## orthorhombic ordered Hf0.25Zr0.75O2 in #47, at p = 3 GPa
WC results
remark: doubtful
mh* (harmonic average over directions): 0.703 m_e

## AuAlS2 in P63/mmc
PBEsol+D3 results
mh* (harmonic average over directions): 0.631 m_e
arithmetic mean of the Voigt and Reuss shear moduli: 20.49 GPa
VRH Young's modulus: 57.18 GPa
elastic stiffness constant C11: 122.7 GPa
elastic stiffness constant C12: 41.43 GPa

## monoclinic KLiMn3O6 in #5, at p = 4 GPa
PBE+U results
remark: doubtful
mh* (harmonic average over directions): 7.468 m_e

## SnGePbSiO8 in Imm2
RPBE results
mh* (harmonic average over directions): 1.496 m_e

## orthorhombic ScGa2N3 in #44
PBEsol results
remark: doubtful
mh* (harmonic average over directions): 1.985 m_e

## orthorhombic ScB5N6 in #38
revPBE results
remark: doubtful
mh* (harmonic average over directions): 1.328 m_e

## monoclinic AsCl5 in #14
optB88-vdW results
remark: doubtful
mh* (harmonic average over directions): 3.669 m_e

## tetragonal YSc2InN4 in #119, (001) in-plane biaxial strain of -1%
PBE results
remark: doubtful
mh* (harmonic average over directions): 0.376 m_e

## tetragonal Sr2HfSnO6 in #87
WC results
remark: doubtful
mh* (harmonic average over directions): 2.241 m_e

## gamma-Zn3P2O8 in #14
GLLB-SC results
mh* (harmonic average over directions): 2.426 m_e

## Mg2Zn2STe3 in Pm, +0.8% biaxial strain in the (001) plane
PBEsol results
mh* (harmonic average over directions): 0.290 m_e
strain energy Es: 0.784 meV atom⁻¹
half-trace of the in-plane stress tensor (compression negative): 0.617 GPa

## monoclinic TaSbO5 in #6
revTPSS results
mh* (harmonic average over directions): 1.971 m_e

## 2H-MoTe2 in #194
LDA results
mh* (harmonic average over directions): 1.308 m_e

## pyrochlore Lu2Hf2O7 in #227
PBEsol results
remark: doubtful
mh* (harmonic average over directions): 0.755 m_e

## tetragonal MgCu2O4 in #88
PBE results
mh* (harmonic average over directions): 2.924 m_e

## InCl3, sheet
PBE results
remark: doubtful
mh* (harmonic average over directions): 2.374 m_e

## rhombohedral BiAsSe2Te in #160
r²SCAN+D3(BJ) results
mh* (harmonic average over directions): 0.154 m_e

## w-BN in #186, +1.5% uniaxial strain parallel to [0001]
non-SCC DFTB (tight binding) results
mh* (harmonic average over directions): 0.809 m_e
strain energy Es: 2.905 meV atom⁻¹
uniaxial stress (tension positive): 9.409 GPa

## orthorhombic LiAgCl2 in #31
r²SCAN results
mh* (harmonic average over directions): 2.130 m_e
arithmetic mean of the Voigt and Reuss shear moduli: 4.63 GPa
VRH Young's modulus: 13.13 GPa
VRH Poisson's ratio: 0.417
longitudinal sound velocity vl (polycrystalline): 3.126 km s⁻¹

## monoclinic ordered In0.375Ga0.25Al0.375P in #8, (001) in-plane biaxial strain of +0.75%
PBEsol results
mh* (harmonic average over directions): 0.252 m_e
strain energy Es: 1.153 meV atom⁻¹
half-trace of the in-plane stress tensor (compression negative): 1.154 GPa

## hexagonal Be2YN2Cl in #187
PBE results
remark: doubtful
mh* (harmonic average over directions): 1.224 m_e

## delta-MgB2H8, (100) in-plane biaxial strain of -0.5%
LDA results
mh* (harmonic average over directions): 1.903 m_e

## trigonal Si3Ge2Sn in #156
LDA results
remark: doubtful: the gap is so narrow that the bands may be inverted
mh* (harmonic average over directions): 0.150 m_e

## orthorhombic ordered W0.5Mo0.5Te2 in #51
r²SCAN+rVV10 results
remark: doubtful
mh* (harmonic average over directions): 1.359 m_e

## monoclinic Y3Sc2InN6 in #8, biaxially strained by -2.25% in the (010) plane, cell otherwise fixed
LDA results
mh* (harmonic average over directions): 0.568 m_e

## trigonal ordered Ga0.625Al0.375Se in #156
PBE+D3(BJ) results
mh* (harmonic average over directions): 0.316 m_e

## trigonal Y3Al2InN6 in #157
LAK results
mh* (harmonic average over directions): 2.827 m_e

## rhombohedral La3LuO6 in #148
WC results
remark: doubtful
mh* (harmonic average over directions): 2.239 m_e

## orthorhombic Pb3SeO6 in #63, at p = 1.5 GPa
r²SCAN+rVV10 results
remark: doubtful
mh* (harmonic average over directions): 2.766 m_e

## PbTiI6 in R3
LDA results
mh* (harmonic average over directions): 0.593 m_e

## CdSn3O4 in P4mm
rev-vdW-DF2 results
mh* (harmonic average over directions): 0.905 m_e

## rhombohedral Cs2Sc2SO3 in #166
LDA results
remark: doubtful
mh* (harmonic average over directions): 1.797 m_e